Simulation summary

## Si22C22O33H66 supercell representing low-k OSG (SiCOH) with one terminal methyl per Si, one H2 molecule, at one cell's bottleneck, centred 1.74 Å from the nearest atom of the undisturbed glass, closest contact H to H 2.20 Å
r²SCAN on r²SCAN+rVV10 geometries results
remark: not checked against measurements; the glass is a bond-switching model
permeation barrier (highest point on the lowest-barrier path through the glass, relative to the free gas): 0.14 eV
ETS − E_min for diffusion (TS: highest point of the easiest path through the glass, min: lowest-energy site): 0.17 eV

## gaseous MoCp(CO), name: carbonyl(cyclopentadienyl)molybdenum
ωB97M-V//ωB97X-D3(BJ) results
remark: a ground state's spin is unsure
lowest-energy spin multiplicity: 2

## a-InGaZnO4, O atom (neighbours Zn at 1.88 Å (which has 4 O), Zn at 1.88 Å (3 O), In at 2.05 Å (5 O); 2.49 Å from the defect) at an O vacancy holding one H (charge +1; as H on metal; the missing O was bonded to 1 In, 1 Ga and 1 Zn; nearest metals Ga at 1.7 Å, Zn at 2.1 Å, In at 2.3 Å, Zn at 2.8 Å and Zn at 3.0 Å)
HSE06 on r²SCAN geometries results
remark: such values missed their lab check; a learned potential made the glass
electric quadrupole coupling constant C_Q of the O-17 nucleus: 4.04 MHz
asymmetry ηQ of the quadrupole coupling tensor: 0.40

## short-circuited thin-film capacitor of (001)-oriented P4mm PbTiO3 contacted by the SrO planes of two SrRuO3(001) electrodes, 17 cation planes thick, ending in TiO2, at -1% biaxial strain, cubic perovskite SrRuO3 strained to fit the film, abrupt single-domain model
r²SCAN+rVV10 results
remark: this method missed its lab check; sensitive to spin; carriers spilled into the film in r2SCAN+rVV10, so barriers and fields reflect a pinned band edge, not the interface; includes any change in the interface's bonding
electron barrier change ΔΦn upon polarization switching (away from the electrode minus toward it): 1.80 eV
thick-film-scaled ΔΦB for electrons (P away from electrode − P toward electrode): 3.47 eV
λ_eff: 0.152 Å

## dissociation of adsorbed BBB into adsorbed B2 and B on Mo(321)
optB88-vdW//rev-vdW-DF2 results
remark: the same calculation in rev-vdW-DF2 missed its lab check
activation energy (Ea) relative to the adsorbed reactant state: 1.25 eV

## gaseous PbCl, name: lead monochloride
binary-encounter-Bethe (BEB) theory on Hartree-Fock orbitals with an ωB97M-V threshold results
remark: not checked against measurements; too low, as an outer core shell is left out
total electron ionization cross section at 50 eV: 7.96 Å²
total electron ionization cross section at 70 eV: 7.81 Å²
total electron ionization cross section at 100 eV: 7.13 Å²
total electron ionization cross section at 200 eV: 5.18 Å²
total electron ionization cross section at 500 eV: 2.83 Å²
total electron ionization cross section at 1000 eV: 1.67 Å²

## the reaction acac* → CH3C(O)CC(CH3)O* + H* on Al/Ni-terminated NiAl(110), acac: acetylacetonate
rev-vdW-DF2 results
dTS(C-H), breaking bond: 1.59 Å
ν_imag of the transition state (magnitude, slab frozen): 882 cm⁻¹
net atomic Bader charges summed over the adsorbate in the transition state: -1.36 e
ZPE correction to Ea,fwd: -0.14 eV

## bare MgO(100), N atom (bonded to 2 C and Si) of intact adsorbed SiH3(NiPr2), coverage 0.71 per nm²
r²SCAN+rVV10 results
shortest N–C bond: 1.48 Å
largest bonded N–C distance: 1.49 Å
length of the N–Si bond: 1.76 Å
z coordinate relative to the highest non-hydrogen atom of the slab without adsorbate: 2.9 Å

## S substituting for Si at the metastable form of the coincidence interface of Si-terminated NiSi2(111) with N-terminated TiN(111), substituting on the most open Si site, one solute atom per 0.88 nm², matched at 7:12 surface cells, rotated by 10.9°, TiN strained by -2.8% and -2.8%
DFT-r2SCAN results
remark: not checked against measurements; an idealized interface, with no sites tried inside the TiN; the clean interface may be only metastable; the solute relaxes over 1 Å off that site
solute segregation energy, referenced to a substitutional site in bulk NiSi2 (negative values favour segregation): -0.55 eV

## amorphous oxide with a metal composition of In:Ga:Zn = 2:1:2, Ga atom (with a share of the trapped electrons; neighbours O at 1.88, 1.90 and 1.96 Å; nearest metal In at 2.73 Å; 1.24 Å from the defect) at an O vacancy (charge 0; the missing O was bonded to 1 In and 2 Ga; nearest metals Ga at 1.2 Å, In at 1.9 Å, Ga at 2.1 Å, Ga at 3.3 Å and Zn at 3.4 Å)
r²SCAN ΔSCF results
remark: not checked against measurements; a learned potential made the glass; it may ionize in a larger cell
ΔEB(Ga 2p) with respect to the pristine-film Ga average: -0.92 eV

## antipolar orthorhombic (Pbca) Hf0.5Zr0.5O2 with La on 12.5% of the cation sites, Si on 6.25% of the cation sites and compensating vacancies on 3.12% of the O sites, stress-free, one quasi-random Hf13Zr13La4Si2O62 cell
HSE06 on r²SCAN+rVV10 geometries results
remark: not checked against measurements
shift of the highest occupied level from its position in the polar Pca2_1 phase, using anion alignment: -0.16 eV
conduction-band-minimum shift from the polar Pca21 phase's value, anion-aligned: -0.10 eV

## non-defect O atom near the interface of a-InGa3Zn2O8 with an a-Al2O3 overlayer, 1.2 Å into the amorphous Al2O3 from interface 1, total charge +1, reaction: O-H → H on another O, sought towards the channel's middle
DFT-r2SCAN results
remark: one path at one site in one model; the products have a lower arrangement; not checked against measurements
Ea,rev: 0.94 eV

## amorphous Ta2O5 with 4.7 OH per 100 Å² of surface, reaction O-H* + HfI4 → O-HfI3* + HI, 1.27 nm² cell, gas at 10 Pa
transition-state theory on HSE06-D3(BJ)//r²SCAN+rVV10 results
remark: r2SCAN+rVV10 missed its lab check on sticking probabilities; includes a surface proton's move; one patch of a glass that a learned potential made; the slab has a lower form
Ea(from adsorbed state, 250 °C) in the Arrhenius rate law: 0.75 eV
log10 of the surface reaction rate constant relative to the adsorbed state, k in s⁻¹, T = 250 °C: 4.3

## WSi2 in I4/mmm, platinum diffusion via vacancies, on Si's site, paired with a vacancy of Si, rich limits set by the pure elements or spontaneous vacancies, ignoring other compounds
RPBE on r²SCAN geometries results
remark: the same calculation in r2SCAN missed its lab check; may not be converged with the cell's size; diffusion in real samples may be far faster
diffusion activation energy at the equilibrium vacancy concentration under W-rich conditions: 1.97 eV
diffusion activation energy at the equilibrium vacancy concentration under Si-rich conditions: 2.42 eV

## vapor-phase Rh(SiH3)(CO)4 splitting into neutral Rh(CO)4 and SiH3 fragments
PBE0-D3(BJ)//ωB97X-D3(BJ) results
remark: not checked against measurements
ΔE_diss(0 K): 2.59 eV

## hydroxylated (0001) slab of wurtzite ZnO (bridging OH: 5.6 nm⁻²), O atom (in C2H5O3Zn; bonded to H and O; accepting an H bond from O, donating an H bond to O) of the adsorbed product of the step O-ZnEt* + O3 → O-Zn(CH2CH2-OOOH)* (earlier: ZnEt2 binds at O-H and loses Et as C2H6), coverage 0.92 per nm²
r²SCAN ΔSCF on r²SCAN+rVV10 geometries results
remark: its lab check passed, but had no case like this; the slab has an unscreened polarization field; the slab's own field lowers the top's lines by roughly 0.2 eV against the substrate's; the product may have lower forms
ΔBE_initial(O 1s) vs. substrate peak: 1.73 eV